Ru9Pt (P-6m2) was studied in PET-OMat-S (machine-learned potential), where its elastic constant C44 equals 125.1 GPa, its Poisson's ratio (Hill average) equals 0.274, its longitudinal speed of sound in a polycrystal equals 6.126 km/s, its transverse speed of sound in a polycrystal equals 3.420 km/s and its elastic Debye temperature equals 470.7 K. V₇Pd₉ (I4/mmm, No. 139) was studied in MACE-MPA-0 (machine-learned potential), where its elastic constant C44 equals 104.8 GPa, its Poisson's ratio (Hill average) equals 0.302, its longitudinal speed of sound in a polycrystal equals 5.372 km/s, its transverse speed of sound in a polycrystal equals 2.860 km/s and its elastic Debye temperature equals 391.1 K. RbGdTe₂ (R-3m, No. 166) was studied in PET-OMat-S (machine-learned potential), where its elastic constant C44 equals 15.97 GPa, its Poisson's ratio (Hill average) equals 0.254, its longitudinal speed of sound in a polycrystal equals 2.955 km/s, its transverse speed of sound in a polycrystal equals 1.698 km/s and its elastic Debye temperature equals 165.5 K. Within PET-OMat-S (machine-learned potential), Ta₂Cr₃Ru (R-3m, No. 166) is found to have an elastic constant C44 of 57.17 GPa, a Poisson's ratio (Hill average) of 0.380, a longitudinal speed of sound in a polycrystal of 5.038 km/s, a transverse speed of sound in a polycrystal of 2.220 km/s and an elastic Debye temperature of 307.8 K. Within MACE-MPA-0 (machine-learned potential), Co7CuNi2 (P3m1) is found to have an elastic constant C44 of 71.08 GPa, a Poisson's ratio (Hill average) of 0.302, a longitudinal speed of sound in a polycrystal of 5.896 km/s, a transverse speed of sound in a polycrystal of 3.139 km/s and an elastic Debye temperature of 469.4 K. V₈Re (I4/mmm, No. 139) was studied in MACE-MPA-0 (machine-learned potential), where its elastic constant C44 equals 35.97 GPa, its Poisson's ratio (Hill average) equals 0.386, its longitudinal speed of sound in a polycrystal equals 5.908 km/s, its transverse speed of sound in a polycrystal equals 2.547 km/s and its elastic Debye temperature equals 359.3 K. La₂S₂Te (P-3m1, No. 164) was studied in PET-OMat-S (machine-learned potential), where its elastic constant C44 equals 28.95 GPa, its Poisson's ratio (Hill average) equals 0.320, its longitudinal speed of sound in a polycrystal equals 4.012 km/s, its transverse speed of sound in a polycrystal equals 2.065 km/s and its elastic Debye temperature equals 220.2 K. Within r²SCAN, tin (Sn) (R-3m, No. 166) is found to have an elastic constant C44 of 5.30 GPa. HgCd₆Se₅Te₂ (R3m, No. 160) was studied in PET-MAD-S 1.6 (machine-learned potential), where its elastic constant C44 equals 13.21 GPa, its Poisson's ratio (Hill average) equals 0.348, its longitudinal speed of sound in a polycrystal equals 3.298 km/s, its transverse speed of sound in a polycrystal equals 1.592 km/s and its elastic Debye temperature equals 170.2 K. MoSn₂O₆ (P4₂/mnm, No. 136) was studied in PET-OMat-S (machine-learned potential), where its elastic constant C44 equals 50.11 GPa, its Poisson's ratio (Hill average) equals 0.331, its longitudinal speed of sound in a polycrystal equals 6.623 km/s, its transverse speed of sound in a polycrystal equals 3.329 km/s and its elastic Debye temperature equals 480.5 K. CuNi₅Al₂ (I4/mmm, No. 139) was studied in EAM (force field), where its elastic constant C44 equals 58.02 GPa, its Poisson's ratio (Hill average) equals 0.324, its longitudinal speed of sound in a polycrystal equals 4.623 km/s, its transverse speed of sound in a polycrystal equals 2.358 km/s and its elastic Debye temperature equals 341.4 K. SrMgNi₄Sn₂ (R-3m, No. 166) was studied in SevenNet-l3i5 (machine-learned potential), where its elastic constant C44 equals 24.08 GPa, its Poisson's ratio (Hill average) equals 0.354, its longitudinal speed of sound in a polycrystal equals 4.014 km/s, its transverse speed of sound in a polycrystal equals 1.908 km/s and its elastic Debye temperature equals 244.0 K. Zr₂SiC (P6₃/mmc, No. 194) was studied in MACE-MPA-0 (machine-learned potential), where its elastic constant C44 equals 114.1 GPa, its Poisson's ratio (Hill average) equals 0.228, its longitudinal speed of sound in a polycrystal equals 6.851 km/s, its transverse speed of sound in a polycrystal equals 4.068 km/s and its elastic Debye temperature equals 530.2 K. Pb4SSeTe2 (P4/mmm) was studied in SevenNet-l3i5 (machine-learned potential), where its elastic constant C44 equals 11.09 GPa, its Poisson's ratio (Hill average) equals 0.286, its longitudinal speed of sound in a polycrystal equals 2.928 km/s, its transverse speed of sound in a polycrystal equals 1.602 km/s and its elastic Debye temperature equals 167.1 K. Y₂ScTiO₆ (R-3, No. 148) was studied in SevenNet-l3i5+D3(BJ) (machine-learned potential), where its elastic constant C44 equals 39.24 GPa, its Poisson's ratio (Hill average) equals 0.315, its longitudinal speed of sound in a polycrystal equals 6.195 km/s, its transverse speed of sound in a polycrystal equals 3.217 km/s and its elastic Debye temperature equals 465.6 K. CoIn₂ (Fm-3m, No. 225) was studied in HSE06 (remark: doubtful: a missing or small moment may come from starting with too little spin, or none), where its elastic constant C44 equals 40.56 GPa. Within MACE-MPA-0 (machine-learned potential), V₇Ru (I4/mmm, No. 139) is found to have an elastic constant C44 of 53.11 GPa, a Poisson's ratio (Hill average) of 0.359, a longitudinal speed of sound in a polycrystal of 6.564 km/s, a transverse speed of sound in a polycrystal of 3.076 km/s and an elastic Debye temperature of 433.4 K. Within MACE-MPA-0 (machine-learned potential), Mg₂AlTaO₆ (R3, No. 146) is found to have an elastic constant C44 of 90.98 GPa, a Poisson's ratio (Hill average) of 0.272, a longitudinal speed of sound in a polycrystal of 7.381 km/s, a transverse speed of sound in a polycrystal of 4.131 km/s and an elastic Debye temperature of 627.3 K. Within PET-OMAD-S (machine-learned potential), LiCd₂GaTe₄ (I-42m, No. 121) (in the unit cell of LiCd₂InTe₄) is found to have an elastic constant C44 of 18.47 GPa, a Poisson's ratio (Hill average) of 0.280, a longitudinal speed of sound in a polycrystal of 2.960 km/s, a transverse speed of sound in a polycrystal of 1.637 km/s and an elastic Debye temperature of 168.8 K. Ti₇Ni (I4/mmm, No. 139) was studied in MACE-MPA-0 (machine-learned potential), where its elastic constant C44 equals 35.19 GPa, its Poisson's ratio (Hill average) equals 0.389, its longitudinal speed of sound in a polycrystal equals 5.417 km/s, its transverse speed of sound in a polycrystal equals 2.313 km/s and its elastic Debye temperature equals 309.0 K. Ba₂Ca₄TiO₈ (I4/mmm, No. 139) was studied in MACE-MPA-0 (machine-learned potential), where its elastic constant C44 equals 30.89 GPa, its Poisson's ratio (Hill average) equals 0.288, its longitudinal speed of sound in a polycrystal equals 6.043 km/s, its transverse speed of sound in a polycrystal equals 3.299 km/s and its elastic Debye temperature equals 426.7 K. Within PET-MAD-S 1.6+D3(BJ) (machine-learned potential), KCdInCl₆ (P312, No. 149) (in the unit cell of RbCdInCl₆) is found to have an elastic constant C44 of 6.36 GPa, a Poisson's ratio (Hill average) of 0.286, a longitudinal speed of sound in a polycrystal of 2.802 km/s, a transverse speed of sound in a polycrystal of 1.535 km/s and an elastic Debye temperature of 162.8 K. Within MACE-MPA-0 (machine-learned potential), La2HfN2S2 (I4/mmm) is found to have an elastic constant C44 of 36.33 GPa, a Poisson's ratio (Hill average) of 0.265, a longitudinal speed of sound in a polycrystal of 4.982 km/s, a transverse speed of sound in a polycrystal of 2.818 km/s and an elastic Debye temperature of 351.0 K. AgNi (P4/mmm, No. 123) was studied in EAM (force field), where its elastic constant C44 equals 58.61 GPa, its Poisson's ratio (Hill average) equals 0.366, its longitudinal speed of sound in a polycrystal equals 4.316 km/s, its transverse speed of sound in a polycrystal equals 1.987 km/s and its elastic Debye temperature equals 273.0 K. Within SevenNet-l3i5 (machine-learned potential), TiNiAl3 (P3m1) is found to have an elastic constant C44 of 48.27 GPa, a Poisson's ratio (Hill average) of 0.358, a longitudinal speed of sound in a polycrystal of 5.898 km/s, a transverse speed of sound in a polycrystal of 2.770 km/s and an elastic Debye temperature of 368.5 K. Hg₃MgSTe₃ (R3m, No. 160) was studied in PBEsol, where its elastic constant C44 equals 10.38 GPa, its Poisson's ratio (Hill average) equals 0.368, its longitudinal speed of sound in a polycrystal equals 2.949 km/s, its transverse speed of sound in a polycrystal equals 1.347 km/s and its elastic Debye temperature equals 142.4 K. LiLuNiSi (F-43m, No. 216) was studied in PBEsol, where its elastic constant C44 equals 66.41 GPa, its Poisson's ratio (Hill average) equals 0.262, its longitudinal speed of sound in a polycrystal equals 4.954 km/s, its transverse speed of sound in a polycrystal equals 2.813 km/s and its elastic Debye temperature equals 387.4 K. Within PET-MAD-S 1.6 (machine-learned potential), Ti₄ZrC₄ (I4/m, No. 87) is found to have an elastic constant C44 of 109.3 GPa, a Poisson's ratio (Hill average) of 0.225, a longitudinal speed of sound in a polycrystal of 8.246 km/s, a transverse speed of sound in a polycrystal of 4.911 km/s and an elastic Debye temperature of 706.5 K. Within PET-OMAD-S (machine-learned potential), Ga₂Al₅As₄Bi₃ (R3m, No. 160) (in the unit cell of Ga₂Al₅P₄Bi₃) is found to have an elastic constant C44 of 20.44 GPa, a Poisson's ratio (Hill average) of 0.349, a longitudinal speed of sound in a polycrystal of 4.209 km/s, a transverse speed of sound in a polycrystal of 2.028 km/s and an elastic Debye temperature of 233.2 K. Within PET-MAD-S 1.6 (machine-learned potential), Sc₃VC₂P₂ (P-3m1, No. 164) is found to have an elastic constant C44 of 118.2 GPa, a Poisson's ratio (Hill average) of 0.252, a longitudinal speed of sound in a polycrystal of 7.971 km/s, a transverse speed of sound in a polycrystal of 4.590 km/s and an elastic Debye temperature of 625.9 K. Within EAM (force field), Ti₂FeCu₉ (P4/mmm, No. 123) (in the unit cell of Ti₂FeNi₉) is found to have an elastic constant C44 of 98.00 GPa, a Poisson's ratio (Hill average) of 0.330, a longitudinal speed of sound in a polycrystal of 5.138 km/s, a transverse speed of sound in a polycrystal of 2.588 km/s and an elastic Debye temperature of 379.4 K. TaW₄V₄ (I4/mmm, No. 139) was studied in SevenNet-0 (machine-learned potential), where its elastic constant C44 equals 24.24 GPa, its Poisson's ratio (Hill average) equals 0.442, its longitudinal speed of sound in a polycrystal equals 4.548 km/s, its transverse speed of sound in a polycrystal equals 1.469 km/s and its elastic Debye temperature equals 201.1 K.